Task: estimate the r2SCAN result for the (01-2) face of triclinic Al12Fe7 in P-1.
Answer: surface energy 1.7 J/m2

Q: What does r2SCAN+rVV10 give for the (120) face of orthorhombic BeGeN2 in Pna21?
A: The surface energy is 2.3 J/m2.

Task: estimate the r2SCAN result for the (001) face of orthorhombic cesium peroxide in Immm.
Answer: surface energy 0.2 J/m2

Q: What does r2SCAN give for the (010) face of orthorhombic GdPdZn2 in Cmcm?
A: The surface energy is 1.1 J/m2.

Q: What does r2SCAN+U give for the (010) surface of SrV2O6 in Pnma?
A: The surface energy is 0.6 J/m2.

Task: estimate the r2SCAN result for the (001) face of monoclinic As3NSn2Zn2 in C2.
Answer: surface energy 0.6 J/m2

Q: What does r2SCAN give for the (11-26) face of beta-tellurium trioxide?
A: The surface energy is 1.3 J/m2.

Task: estimate the r2SCAN result for the (211) face of cubic Mn3NaO12V4 in Im-3.
Answer: surface energy 1.2 J/m2